Simulation summary

crystal, system, method, remark, "stable defect charge at EF − EV = 0, with EV that of ZnO [e]", charge state with the lowest formation energy for EF at the CBM of ZnO [e]
N on O's site with added H near the interface of amorphous Al2O3 on ZnO(11-20), at a depth of 2.3 Å in the ZnO from interface 1, r2SCAN meta-GGA, one site in one model; shallow levels aren't counted; the passivant doesn't stay bonded at the defect, 1, 0.00